| crystal | case | functional | axial stress at an applied strain of 0% [GPa] | axial stress at an applied strain of 3% [GPa] | axial stress at an applied strain of 6% [GPa] | axial stress at an applied strain of 9% [GPa] | axial stress at an applied strain of 10.5% [GPa] |
|---|---|---|---|---|---|---|---|
| Σ7 (321)[-111] symmetric tilt grain boundary in bcc W | 0 K tensile test normal to the GB at fixed cross section, bicrystal model with 60 sites, 5.5 Å smallest width and 13 Å GB spacing, plane waves up to 520 eV, elongation relative to the clean bicrystal, tension positive | RPBE | -0.4 | 10.8 | 19.8 | 26.5 | 28.9 |